First-principles data

ordered FrBa0.5Sr0.5F3 in Fm-3m, #225, +2% biaxial strain in the (111) plane, other dimensions held; HSE06 hybrid DFT; lowest zone-center optical phonon frequency (negative if imaginary) -52.61 cm-1
KNa2BiBr6 in R3, #146; DFT-LDA; enthalpy of formation -1.64 eV atom⁻¹
Zr2AlN in R3m, #160; vdW-DF2; enthalpy of formation -1.15 eV atom⁻¹
ordered Ga0.6Al0.4N in I-4m2, #119; r2SCAN meta-GGA; volume 11.0 Å3/atom